First-principles data

r2SCAN+D3(BJ) gives GeSnO4 in Cc a ΔEf of -1.58 eV/atom.

r2SCAN meta-GGA predicts that ZrTiBSe in P-6m2 has a ΔEf of -1.13 eV/atom.